amorphous MgAl2O4, one Ne atom, at one cell's lowest site, centred 2.49 Å from the nearest atom of the undisturbed glass, closest contact Ne to Mg 2.50 Å; rev-vdW-DF2 on r2SCAN+rVV10 geometries (remark: not checked against measurements; a learned potential made the glass); solution energy (from the free gas, negative if bound): 0.19 eV
non-crystalline GeS2, one Xe atom, lowest-energy interstitial site of one cell, centre 2.87 Å from the nearest pristine host atom, shortest contact with the host Xe···S 3.55 Å; r2SCAN on r2SCAN+rVV10 geometries (remark: not checked against measurements; a learned potential made the glass); solution energy (from the free gas, negative if bound): 0.35 eV
ZrC (Fm-3m), Si on C's site, rich limits set by the pure elements or spontaneous vacancies, ignoring other compounds; r2SCAN (remark: not checked against measurements); solution energy (Zr-rich, Si from bulk Si): 1.62 eV; solution energy (C-rich, Si from bulk Si): 2.77 eV
tantalum mononitride (TaN) (P-6m2), interstitial Na atom; r2SCAN (remark: not checked against measurements; a structure wasn't relaxed in its final electronic state); solution energy (against bulk Na): 11.03 eV
cobalt disilicide (CoSi2) (Fm-3m), interstitial H atom, preferred site, H chemical potential from H2(g); PBEsol on rescaled r2SCAN geometries (remark: not checked against measurements); solution energy (without zero-point energy): 0.67 eV; solution energy (with zero-point energy from r2SCAN): 0.75 eV
purple gold (AuAl2) (Fm-3m), substitutional vanadium on the Au site, Δμi ≤ 0 and vacancy E_f ≥ 0 as the only bounds on the rich limits, no limits from other compounds; RPBE on r2SCAN geometries (remark: not checked against measurements); solution energy (Au-rich, V from bulk V): 3.12 eV; solution energy (Al-rich, V from bulk V): 1.86 eV
ScAl (Pm-3m), Ir on Al's site, rich limits set by the pure elements or spontaneous vacancies, ignoring other compounds; r2SCAN (remark: not checked against measurements); solution energy (Sc-rich, Ir from bulk Ir): -2.30 eV; solution energy (Al-rich, Ir from bulk Ir): -1.32 eV
interstitial P in amorphous W50Si20N30, largest-void insertion with ionic relaxation, mean of the per-site values; r2SCAN (remark: not checked against measurements; a learned potential made the glass); solution energy (against bulk P): 0.14 eV
hafnium diboride (HfB2) (P6/mmm), bound Cl–vacancy pair, with the vacancy on the B site,, Cl 1-fold coordinated to B, vacancy creation included, Cl from HCl precursor giving off H2, B removed to its elemental phase; RPBE on rescaled r2SCAN geometries (remark: not checked against measurements); solution energy (without zero-point energy): 9.95 eV; solution energy (with zero-point energy from r2SCAN): 9.97 eV
Ta2AlC (P63/mmc), interstitial Pd atom; r2SCAN (remark: not checked against measurements); solution energy (against bulk Pd): 0.31 eV
vanadium aluminum carbide (V2AlC) (P63/mmc), substitutional Ir on the vanadium site; optB86b-vdW on r2SCAN geometries (remark: not checked against measurements); solution energy (against bulk Ir and bulk V): 1.41 eV
W2C (P-31m), Cd on C's site, the lowest of the inequivalent sites; r2SCAN (remark: not checked against measurements); solution energy (against bulk Cd and diamond): 7.17 eV
interstitial Au in amorphous TiB2, largest-void insertion with ionic relaxation, mean of the per-site values; PBEsol on r2SCAN geometries (remark: not checked against measurements; a learned potential made the glass; the glass settled further at some sites); solution energy (against bulk Au): 0.64 eV
MoN (Pnma), Br trapped at a vacancy of N, Br next to 6 Mo and 8 N, including the vacancy's formation, Br taken from Br2 gas, removed N referred to the pure element; r2SCAN (remark: not checked against measurements; the defect's cell may have distorted, which slightly raises its energy); solution energy (without zero-point energy): 6.00 eV; solution energy (with zero-point energy): 6.05 eV
non-crystalline GeO2, one HF molecule, lowest-energy interstitial site of one cell, centre 2.43 Å from the nearest pristine host atom, shortest contact with the host H···O 1.50 Å; PBE0-D3(BJ) on r2SCAN+rVV10 geometries (remark: not checked against measurements; a learned potential made the glass); solution energy (from the free gas, negative if bound): -0.46 eV
Ni3Si (Pm-3m), P trapped at a vacancy of Si, P next to 12 Ni, including the vacancy's formation, P taken from P2 gas, removed Si referred to the pure element; r2SCAN+rVV10 on rescaled r2SCAN geometries (remark: not checked against measurements); solution energy (without zero-point energy): -0.48 eV; solution energy (with zero-point energy from r2SCAN): -0.47 eV
Ta4N5 (I4/m), substitutional Rh on the Ta site, Δμi ≤ 0 and vacancy E_f ≥ 0 as the only bounds on the rich limits, no limits from other compounds; RPBE on r2SCAN geometries (remark: not checked against measurements); solution energy (Ta-rich, Rh from bulk Rh): 4.36 eV; solution energy (N-rich, Rh from bulk Rh): 2.59 eV
IrO2 (P42/mnm), interstitial Sn; PBEsol on r2SCAN geometries (remark: not checked against measurements; it pushes an atom of Ir off its site); solution energy (against bulk Sn): 4.66 eV
interstitial Ru in amorphous Sc2O3, charge +2, Fermi level at the gap centre, ⟨lowest-energy site⟩ averaged over the simulation cells; r2SCAN+rVV10 on r2SCAN geometries (remark: not checked against measurements; a learned potential made the glass; the glass settled further in some cells); solution energy (against bulk Ru): 2.52 eV; solution energy (against a free Ru atom): -4.15 eV
tantalum monocarbide (TaC) (Fm-3m), interstitial In atom; RPBE on r2SCAN geometries (remark: not checked against measurements; it pushes an atom of C off its site); solution energy (against bulk In): 12.58 eV
titanium diboride (TiB2) (P6/mmm), interstitial Ir atom; r2SCAN (remark: not checked against measurements; may not be converged with the cell's size; it pushes an atom of B off its site); solution energy (against bulk Ir): 10.09 eV
interstitial Mo in amorphous Na2Si2O5, charge +2, Fermi level at the gap centre, ⟨lowest-energy site⟩ averaged over the simulation cells; PBEsol on r2SCAN geometries (remark: not checked against measurements; a learned potential made the glass); solution energy (against bulk Mo): 3.05 eV; solution energy (against a free Mo atom): -4.07 eV
zirconium disilicide (ZrSi2) (Cmcm), substitutional Pt on the Zr site; optB86b-vdW on r2SCAN geometries (remark: not checked against measurements); solution energy (against bulk Pt and bulk Zr): 2.52 eV
niobium disilicide (NbSi2) (P6222), substitutional Ca on the Si site, Δμi ≤ 0 and vacancy E_f ≥ 0 as the only bounds on the rich limits, no limits from other compounds; RPBE on r2SCAN geometries (remark: not checked against measurements); solution energy (Nb-rich, Ca from bulk Ca): 2.60 eV; solution energy (Si-rich, Ca from bulk Ca): 3.39 eV